According to HSE06+rVV10 on r²SCAN+rVV10 geometries, a single Li atom on unsupported pristine single-layer graphene at 2% equibiaxial tensile strain (remark: the same calculation in r2SCAN+rVV10 missed its lab check) has a binding energy (at its deepest site, against the free atom, positive if bound) of 1.52 eV and an energy relative to the free atom (at the transition state for passing through) of 5.13 eV. At the HSE06 hybrid DFT level, interstitial H near the a-HfO2/a-SiO2 interface (host a-SiO2, depth from interface 1: 3.4 Å, bonded neighbors: 1 O at q = +1, 1 Si at q = -1) (remark: one site in one model; shallow levels aren't counted) shows a stable charge with the Fermi level at the VBM of amorphous HfO2 of 1 e and a stable charge with the Fermi level at the CBM of amorphous HfO2 of -1 e. At the HSE06 hybrid DFT level, C on O's site with added H near the interface of amorphous HfO2 on amorphous InGa3Zn2O8 (6.8 Å into the amorphous InGa3Zn2O8 from interface 2) (remark: one site in one model; includes a wider rearrangement of the stack; an unsure charge correction; not checked against measurements) shows a binding energy (positive if bound) relative to a free H atom (charge +3 before and after) of 3.86 eV. At the r2SCAN meta-GGA level, Sc on Al's site next to interstitial N in wurtzite AlN [P63mc] (charge -3, atom: Sc with 5 N at 2.10 to 2.14 Å, part of the defect) shows a Bader charge of Sc (ground state) of 1.81 e. At the binary-encounter-Bethe (BEB) theory on G0W0 levels//ωB97X-D3(BJ) level, gaseous AlMe(NMe2) (name: (dimethylamido)(methyl)aluminium) (remark: not checked against measurements) shows an electron energy at the peak of the ionization cross section of 66 eV. At the LC-ωPBE-D3(BJ)/SMD//B3LYP-D4 with no outer waters level, the aqueous conversion of [Hg(C2H7NO)2]²⁺ (roughly seesaw, singlet, ligand bound by 2 alcohol OH and 2 amine N, protonated at coordinated alcohol O ×2) to [Hg(C2H7NO)2(H2O)2]²⁺ (seesaw, singlet, ligand bound by 2 amine N, protonated at alcohol O ×2) (balanced by liquid water; ligand, in any protonation state: ethanolamine) (remark: not checked against measurements) shows a standard Gibbs energy change at 25 °C of 33.6 kJ/mol. At the ωB97M-V/SMD//B3LYP-D4 level, the transition state of the second step of aqueous silicon–nitrogen bond cleavage by HF in the silicon nitride model compound Si(NH2)3–NH2 (4 further explicit waters, etchant at 1 mol/L, associative path; at this point: Si-N breaks) shows a Si-N Wiberg bond order (bond to the leaving group) of 0.13, an intrinsic atomic orbital charge on the central Si of 1.83 e and an intrinsic atomic orbital charge on the leaving N of -0.84 e. According to r²SCAN+rVV10, the band of the symmetric Ge-Cl stretch of Cl bonded to Ge (mixed with the Ge-Si stretch of Si bonded to Ge and three Si; motion of the slab's own bonds; one mode per cell) at the reacting site after the step GeCl4(g) → GeCl3* + Cl* (at two bonded surface atoms (bare Si and bare Si)) on otherwise H-covered Si(110) (1.3 nm² cell) (remark: the product may have lower forms) has a mean length of the stretching bonds of 2.161 Å and a Cartesian force constant between the bond's two atoms (along the bond) of 12.3 eV/Å². According to r²SCAN+rVV10, a gain peak (mostly the C-H stretch of CH3 bonded to Mo and Si) in the infrared difference spectrum (after less before, reacting groups only, field normal to the surface, 20 cm-1 line width) of the step SiHMe3 → SiMe3* + H* on bare Mo(110) (1.1 nm² cell) (remark: not checked against measurements; the product may have lower forms) has an infrared intensity gained (per cell, as that of one line of the same height) of 5.9 km/mol. According to LAK on r²SCAN geometries, a Ga atom (bonded to 5 O at 1.84 to 2.07 Å) in amorphous indium-gallium oxide (1:2 In:Ga) (quenched structure 4, no defects) (remark: such values missed their lab check; a learned potential made the glass) has a quadrupole coupling C_Q of ⁷¹Ga of -19.4 MHz. At the DD-PBE0 on HSE06 geometries level, a complex of a B dopant on a Si site and a Na interstitial (B_Si–Na_i) in low quartz (SiO2) (charge +1, spin 1/2, about C1 symmetry, nucleus: B with 3 O at 1.35 to 1.39 Å, part of the defect, 2.57 Å from the atom with the most spin) (remark: not fully relaxed) shows an isotropic ¹¹B hyperfine coupling a of -0.28 MHz, an axial ¹¹B hyperfine coupling b (A∥ = a + 2b) of 1.20 MHz, a quadrupole coupling eQVzz/h of ¹¹B of 3.54 MHz and a net spin on the atom (in its Voronoi cell) of -0.002 electrons. At the PBEsol on HSE06 geometries level, a Pt interstitial (Pt_i) in sapphire (Al2O3) (charge -1, spin 1/2, about C1 symmetry, nucleus: O with 3 Al at 1.81 to 1.99 Å and 1 Pt at 2.15 Å, 2.15 Å from the atom with the most spin) (remark: this charge is never the stable one) shows an isotropic ¹⁷O hyperfine coupling a of -101 MHz, an axial ¹⁷O hyperfine coupling b (A∥ = a + 2b) of -23.7 MHz, a quadrupole coupling eQVzz/h of ¹⁷O of 2.69 MHz and a net spin on the atom (in its Voronoi cell) of 0.142 electrons. According to ωB97X-D3(BJ), the gas-phase protolysis MoH2Cp2 + HN(CH3)2 → MoH(N(CH3)2)Cp2 + H2 has a Mo-H distance (reacting bond in the first reactant) of 1.67 Å, a Mo-H Mayer bond order (reacting bond in the first reactant) of 0.84, a Hirshfeld charge on the Mo in the first reactant of 0.35 e, a H-N distance (reacting bond in the second reactant) of 1.01 Å and a H-N Mayer bond order (reacting bond in the second reactant) of 0.98. According to HSE06 hybrid DFT, Sn on In's site next to interstitial F in bixbyite In2O3 [Ia-3] (in its lowest form at each charge) (remark: not checked against measurements) has a lowest principal value of the elastic dipole (positive if it expands the crystal) (charge 0) of 0.6 eV, a middle principal value of the elastic dipole (positive if it expands the crystal) (charge 0) of 5.4 eV and a highest principal value of the elastic dipole (positive if it expands the crystal) (charge 0) of 7.1 eV. At the optB88-vdW//rev-vdW-DF2 level, N2O* → NO* + N* on acac-precovered Ir(111) (3.1 acac/nm²) (1.61 nm² cell, acac: acetylacetonate) (remark: the same calculation in rev-vdW-DF2 missed its lab check on clean surfaces' barriers; the layer has a lower arrangement that the search missed; the barrier may be far too high, as the path may not begin at the reactant's lowest pose; the search may have missed a lower arrangement of the layer; the clean surface's cell may differ in width) shows an energy of the transition state less that on the clean surface, both relative to the gas of 0.31 eV. At the optB86b-vdW level, an antiparallel bilayer of GaSe-type InS on SnSe2 in AbC AccA stacking (sites lettered from the bottom, anions in capitals, strained to a common lattice) (remark: not checked against measurements; sensitive to the choice of valence shells) shows an interlayer spacing between the facing atomic planes of 3.012 Å. According to harmonic transition-state theory on RPBE//rev-vdW-DF2, the reaction SiCl4* → SiCl3* + Cl* on Si-terminated CoSi2(111) precovered with 1.3 iPr-amd per nm² (1.49 nm² cell, iPr-amd: N,N'-diisopropylacetamidinate) (remark: the saddle is mainly another motion than the bond's breaking; may be too fast, as any rise to the separated fragments isn't counted; the reactant is unbound in this method, so this means little) has a log10 of the forward rate constant in s⁻¹ (200 °C) of -10.9, a log10 of the forward rate constant in s⁻¹ (300 °C) of -6.9 and a log10 of the forward rate constant in s⁻¹ (400 °C) of -4.0. According to HSE06 hybrid DFT, 1T-ZrSe2 (monolayer, free-standing), defect: N adatom (remark: the same atoms are lower as another defect; such values missed their lab check) has a transition level above valence band (+1/0) of 0.53 eV, a transition level below conduction band (+1/0) of 0.68 eV and a transition level relative to the vacuum level (+1/0) of -5.65 eV. At the HISS level, a complex of a C dopant on an O site and a Si dopant on a Hf site (CO–SiHf) in m-HfO2 (at the O site with 3 Hf neighbors (average distance 2.08 Å), spin moment 1 μB in the +3 charge state and 0 μB in the +2 charge state) (remark: it has rearranged away from the named sites; such values missed their lab check) shows a vertical emission energy if radiative (electron capture at charge +3) of 1.77 eV and a vertical photoionization energy (electron release from charge +2) of 4.88 eV. According to r2SCAN meta-GGA, interstitial N next to a vacancy of Al in Al2Ca [Fd-3m] (in a hole beside the vacant site) (remark: not checked against measurements) has a formation energy relative to that of N's most stable site (extreme Al-rich limit, where a native defect costs no energy) of 1.57 eV, a formation energy relative to that of N's most stable site (extreme Ca-rich limit, where a native defect costs no energy) of 0.43 eV and a formation energy relative to that of N's most stable site (chemical potentials midway between their two extremes) of 1.00 eV. According to r2SCAN meta-GGA, a Zn atom (neighbours O at 2.08, 2.09, 2.10 and 2.20 Å; H at 1.70 Å; nearest metal Zn at 2.82 Å; 1.7 Å from the defect) at interstitial H (charge -1; as H on metal; nearest metals Zn at 1.7 Å, Zn at 1.8 Å, Zn at 2.8 Å, Zn at 3.1 Å and In at 3.5 Å) in amorphous indium-zinc oxide (1:1 In:Zn) (remark: not checked against measurements; a learned potential made the glass; usually not the lowest form at this charge; without the cell's charged background, about 0.2 eV higher per unit of positive charge; with the core hole its sign may differ) has an initial-state Zn 1s binding-energy shift (relative to its element's mean in the defect-free film) of 0.07 eV and an initial-state Zn 1s binding-energy shift (relative to the same atom without the defect) of -0.37 eV. At the RPBE on r²SCAN geometries level, vacancy-mediated Rh diffusion in cubic OsAl [Pm-3m, No. 221] (Os-site substitutional–vacancy pair, vacancy also on the Os site) (remark: not checked against measurements; activation energies built on it missed their lab check) shows a migration barrier (in all three dimensions) of 2.83 eV and a top of the highest hop in which the guest moves (above the lowest guest-vacancy pair) of 2.29 eV. At the RPBE//r²SCAN+rVV10 level, the reaction NH2(surface) + 1/2 Cl2(g) → Cl(surface) + 1/2 N2(g) + H2(g) on GaN(10-10), with one NH2 on each top Ga and one H on each top N, after replacing 1.0 NH2 per nm² by Cl (0.99 nm² cell) (remark: not checked against measurements) shows a mean reaction energy (from zero up to this coverage) of -1.18 eV. At the RPBE//r²SCAN+rVV10 level, TiO2-terminated tetragonal SrTiO3(001), initially clean, with 9.9 HF nm⁻² adsorbed (1.21 nm² surface cell) (remark: a rebuilt layer, which a real surface needn't reach) shows a shift of the vacuum level from the unmodified surface (against the potential deep in the slab) of 0.86 eV. At the r²SCAN molecular dynamics level, the recoil ejection of Ru from the surface of bare Ru(10-10) (kick 25° from the outward normal at a random open azimuth to the Ru atom, which has 8 Ru-Ru bonds to the surface and is outermost, 0.92 nm² cell at 0 K) (remark: this method missed its lab check on differences between elements' cohesive energies; r2SCAN probably overstates the slab's magnetism; a weaker kick sends it skimming sideways, and might free it in the end; from the kinematics of one elastic head-on hit from behind, so not a sputtering threshold) shows a minimum He ion energy to give the threshold recoil of 73.5 eV, a minimum Ne ion energy to give the threshold recoil of 19.4 eV, a minimum Ar ion energy to give the threshold recoil of 13.3 eV, a minimum Kr ion energy to give the threshold recoil of 10.9 eV, a minimum Xe ion energy to give the threshold recoil of 11.0 eV and a minimum electron energy to give the threshold recoil of 365 keV. At the HSE06-D3(BJ)//r²SCAN+rVV10 level, the reaction SiH2Cl* → SiHCl* + H* (decomposition of an adsorbed fragment; the group's H moves to a surface Si atom that is three or more bonds from its site, and its Si atom bonds to a surface Si atom that is two bonds from its site) at the two atoms of one dimer (Si-SiH2Cl and Si-Cl) on otherwise clean Si(001)-(2×1) with one subsurface Ge atom directly below the reaction site (2.36 nm² surface cell) (remark: not checked against measurements; a bare dimer is flat rather than buckled in some state; its electronic state is in doubt; the reference surface relaxed to a lower form) shows a reaction energy of -0.48 eV. At the r2SCAN meta-GGA level, an O interstitial (O_i) in ordered Hf0.5Zr0.5O2 [Pc, No. 7] (spin magnetic moments of 0 and 1 μB in charge states 0 and -1, respectively) (remark: a lower electronic state was found; one charge is never the lowest (negative U); the host also self-traps holes; from an extrapolated curve; such barriers missed their lab check, and real ones can be far lower) shows a Marcus capture barrier (hole capture at charge -1) of 0.08 eV. According to r²SCAN+rVV10, the reaction H2O(g) + C2H5* → OH* + C2H6(g) (exchange with a surface group; the molecule's H atom bonds to the surface group's C atom, and the rest of the molecule stays on the surface) at a surface In atom on H-precovered InN(0001), reaction site excepted (H-covered to 0.75 monolayer, next to an H-covered In, 1.30 nm² periodic surface cell) has a H-C distance at the transition state (a bond that the reaction forms) of 1.41 Å, a O-H distance at the transition state (a bond that the reaction breaks) of 1.26 Å, a In-C distance at the transition state (a bond that the reaction breaks) of 2.39 Å and a lower bound on the transition state's imaginary frequency of 1227 cm-1. According to ωB97M-V/SMD//B3LYP-D4, Si-O bond rupture in the Si(CH2NH2)(OH)2-OSiH3 model cluster by acid hydrolysis with H3O⁺(aq), representing a low-k film or a silane monolayer (with 3 extra explicit water molecules and 1 M etchant, via an associative route) (remark: this method missed its lab check) has a Gibbs energy of the reactant complex relative to the separated reactants (25 °C) of -41.5 kJ/mol, a Gibbs energy of the intermediate relative to the separated reactants (adduct, 25 °C) of 28.1 kJ/mol and a Gibbs energy of the product complex relative to the separated reactants (25 °C) of -27.1 kJ/mol. According to rev-vdW-DF2, an isolated zirconium adatom supported on monolayer hexagonal BN (remark: the same calculation in r2SCAN+rVV10 missed its lab check on metal adatoms; a closer site of lower spin may have been missed) has an adsorption energy from the free atom (negative if bound) of -1.110 eV. According to RPBE//rev-vdW-DF2, the reaction H2* + Cl* → HCl* + H* on Ni/Si-terminated NiSi(010) (axes b < a < c) (remark: not checked against measurements) has a reaction energy (each species adsorbed separately) of 0.67 eV. According to BEEF-vdW on rescaled rev-vdW-DF2 geometries, substitutional Nb at a site 4.5 Å below the Pd(111) surface (remark: the same calculation in rev-vdW-DF2 missed its lab check on pure metals) has a substitution energy (Nb taken from solid Nb, Pd returned to solid Pd) of -2.67 eV.